First-principles data

[hybrid DFT (HSE06)] Al3 In1 P4 [No. 215], Sn substituting for P (Sn_{P}), alloy with ordered site occupancies: nearest-neighbor Sn-Al distance (charge state +2) = 2.64 Å, off-center displacement of Sn (charge state +2) = 0.35 Å, nearest-neighbor Sn-Al distance (charge state +1) = 2.60 Å, off-center displacement of Sn (charge state +1) = 0.24 Å, nearest-neighbor Sn-Al distance (charge state 0) = 2.57 Å, off-center displacement of Sn (charge state 0) = 0.10 Å